{"formula": "CdGeO3 ilmenite", "sg": "R-3", "xc": "r2SCAN, of the electrons alone, at long wavelengths", "RI": 2.050, "refractive index anisotropy (Δn)": 0.009}
{"formula": "La₄PaRu₂", "sg": "C2/c", "xc": "DFT (r2SCAN)", "cell volume per atom [Å3/atom]": 29.0}
{"formula": "LaTaON₂", "sg": "Pmc2₁", "xc": "hybrid DFT (HSE06)", "calculated band gap Eg [eV]": 2.01, "lab value": "LaTaON2 (perovskite): optical gap 2.0 eV (powder, 298 K, diffuse reflectance onset)"}
{"formula": "Ba₂MnZn₂As₂O₂", "sg": "I4/mmm", "xc": "hybrid DFT (HSE06)", "calculated band gap Eg [eV]": 0.00}
{"formula": "Ba2MgMoO6", "sg": "Fm-3m", "xc": "DFT (r2SCAN)", "calculated Kane energy EP of the lowest direct interband transition [eV]": 0.00}
{"formula": "NaLiMnSe₂", "sg": "P3m1", "xc": "DFT (r2SCAN)", "cell volume per atom [Å3/atom]": 21.7}
{"formula": "Pt3Hg2Pb", "sg": "P6/mmm", "xc": "DFT (r2SCAN)", "cell volume per atom [Å3/atom]": 21.4}
{"formula": "Sm₂OSF₂", "sg": "P6₃/m", "xc": "DFT (r2SCAN)", "remark": "4f moments left out", "net magnetization [μB/atom]": 0.00}
{"formula": "Th₂PoTe", "sg": "P4/mmm", "xc": "DFT (PBEsol)", "Allen–Dynes logarithmic average frequency [meV]": 11.5, "electron–phonon coupling constant times mean square phonon energy [meV²]": 16}
{"formula": "Ga₃Si₅P₂", "sg": "Pmm2", "xc": "PBEsol, Reuss's bound at 300 K", "PBEsol-calculated K_Reuss at room temperature [GPa]": 80.9}
{"formula": "PdPtHfS₆", "sg": "P3m1", "xc": "r2SCAN+rVV10, harmonic", "frequency of the lowest-lying optic mode at the Brillouin-zone centre (r²SCAN, imaginary taken as negative) [cm^-1]": 24, "highest Γ-point phonon frequency without LO-TO splitting (r2SCAN) [cm^-1]": 346, "lowest phonon frequency at cell-doubling wave vectors from r2SCAN (negative values denote imaginary modes) [cm^-1]": 14, "softest unstable phonon frequency calculated with the r2SCAN functional (negative, or 0 if there is none) [cm^-1]": 0, "phonon cutoff frequency from r2SCAN [cm^-1]": 355, "mean vibrational frequency from the r²SCAN functional [cm^-1]": 238}
{"formula": "TiRe2", "sg": "P-3m1", "xc": "DFT (r2SCAN)", "calculated band gap Eg [eV]": 0.00}
{"formula": "ZrPt₃", "sg": "I4/mmm", "xc": "DFT (r2SCAN)", "net magnetization [μB/atom]": 0.00}
{"formula": "Ba₂Cu₂Se", "sg": "R-3m", "xc": "DFT (r2SCAN)", "net magnetization [μB/atom]": 0.00}
{"formula": "NaCu₄S₄", "sg": "P-3m1", "xc": "r2SCAN+rVV10", "transport spin polarization (negative if minority spins dominate) [%]": 0.0, "root-mean-square band velocity at EF [10⁵ m/s]": 4.61, "minimum plasma frequency over all directions [eV]": 0.28, "resistivity scaling figure of merit ρ0 × λ [10⁻¹⁶ Ω m²]": 27.5, "resistivity–mean free path product along the most favorable axis [10⁻¹⁶ Ω m²]": 18.4, "ωp (maximum over directions) [eV]": 3.53}
{"formula": "Li₄BaAl", "sg": "R-3m", "xc": "DFT (r2SCAN)", "cell volume per atom [Å3/atom]": 26.6}